Na2AuCuO4 (Amm2) | PBEsol+U (remark: doubtful: the gap is so narrow that the bands may be inverted) | m$_{e}$*: 0.84 m₀
TaBa$_{2}$ScO$_{6}$ (Amm2, orthorhombic), in the ScPb$_{2}$TaO$_{6}$ lattice | PBEsol (remark: doubtful) | m$_{e}$*: 0.57 m₀
Mg$_{4}$S$_{3}$Te (Pm, monoclinic), +2.25% strain along the [010] axis, no transverse cell relaxation | r2SCAN | m$_{e}$*: 0.26 m₀
Mn$_{3}$CdSe$_{4}$ (P3m1, trigonal) | optB86b-vdW+U | m$_{e}$*: 0.09 m₀
TiHfLaKO$_{6}$ (Pmm2, orthorhombic), biaxial ε$_{∥}$ = +2.4%, (100) plane | PBEsol | m$_{e}$*: 1.57 m₀
GaIn$_{4}$ScN$_{6}$ (C2/m, monoclinic) | PBEsol | m$_{e}$*: 0.10 m₀
AlGa$_{3}$P$_{3}$As (Cm, monoclinic), biaxial ε$_{∥}$ = +3%, (001) plane | PBE | m$_{e}$*: 0.09 m₀
Ta$_{2}$O$_{5}$ (I4/mmm, tetragonal), pressurized to 1.5 GPa | PBE | m$_{e}$*: 0.40 m₀